{"formula": "polar orthorhombic (Pca21) HfO2 with N on 1.56% of the anion sites and H on 1.56% of the anion sites", "case": "zero stress, Hf32O62NH supercell, homogeneous switching with the polar and spacer layers exchanging roles", "xc": "r²SCAN", "remark": "not checked against measurements; another path to the same state is lower", "energy barrier for polarization reversal [meV per formula unit]": 76.9}
{"formula": "polar orthorhombic (Pca21) Hf0.5Zr0.5O2 with Ba on 3.12% of the cation sites and compensating vacancies on 1.56% of the O sites", "case": "(111)-oriented film at 0% epitaxial strain, biaxial, one Zr16Hf15BaO63 special quasirandom structure, uniform switching in which polar layers become spacers and vice versa", "xc": "r²SCAN+rVV10", "remark": "not checked against measurements", "energy barrier for polarization reversal [meV per formula unit]": 67.2, "ΔE(reversed − initial), same dopant site occupancy [meV per formula unit]": 29.3, "spontaneous polarisation along c, taken as half the switched charge [μC/cm2]": 49.3, "out-of-plane spontaneous polarisation [μC/cm2]": 28.7}
{"formula": "polar orthorhombic (Pca21) Hf0.75Zr0.25O2 with Sr on 3.12% of the cation sites and compensating vacancies on 1.56% of the O sites", "case": "no applied stress, one quasirandom Hf23Zr8SrO63 supercell, lowest-energy route found for polarity inversion of 32 f.u., path unconstrained", "xc": "PBEsol", "remark": "not checked against measurements", "energy barrier for polarization reversal [meV per formula unit]": 51.3}
{"formula": "polar orthorhombic (Pca21) HfO2 with Sc on 6.25% of the cation sites and compensating vacancies on 1.56% of the O sites", "case": "(111) film at +3% biaxial strain, one quasi-random Hf30Sc2O63 cell, lowest unconstrained path found for polarization reversal in 32 formula units", "xc": "HSE06 on r²SCAN+rVV10 geometries", "remark": "not checked against measurements; the saddle is unconfirmed", "energy barrier for polarization reversal [meV per formula unit]": 25.5}
{"formula": "wurtzite-structure AlN containing 8.33 at.% magnesium and 8.33 at.% hafnium relative to total cations", "case": "(0001) thin film, +3% epitaxial strain, one Al40Mg4Hf4N48 SQS supercell, lowest unconstrained path found for ferroelectric switching of 48 f.u.", "xc": "LDA", "remark": "not checked against measurements", "energy barrier for polarization reversal [meV per formula unit]": 63.0}
{"formula": "wurtzite AlN with Zn on 8.33% of the cation sites and Zr on 8.33% of the cation sites", "case": "(0001) film at +2% biaxial strain, one quasi-random Al40Zn4Zr4N48 cell, lowest unconstrained path found for polarization reversal in 48 formula units", "xc": "r²SCAN+rVV10", "remark": "not checked against measurements", "energy barrier for polarization reversal [meV per formula unit]": 74.4}
{"formula": "polar orthorhombic (Pca21) Hf0.5Zr0.5O2 with Ba on 6.25% of the cation sites and compensating vacancies on 3.12% of the O sites", "case": "ε = +2% (biaxial), (001) film, Hf15Zr15Ba2O62 SQS supercell, uniform P reversal, oxygen moving across the cation planes via a Pbcm structure", "xc": "HSE06 on r²SCAN+rVV10 geometries", "remark": "not checked against measurements", "energy barrier for polarization reversal [meV per formula unit]": 160.9}
{"formula": "wurtzite-structure GaN containing 16.7 at.% beryllium and 16.7 at.% hafnium relative to total cations", "case": "no applied stress, one quasirandom Ga32Be8Hf8N48 supercell, lowest-energy route found for polarity inversion of 48 f.u., path unconstrained", "xc": "r²SCAN+rVV10", "remark": "not checked against measurements", "energy barrier for polarization reversal [meV per formula unit]": 73.7}